Simulation summary

ReMoTiTe6 (space group P3m1, No. 156) was studied in DFT (LDA) (remark: doubtful), where its density of states within about 0.2 eV of the Fermi level equals 0.475 states/eV per atom.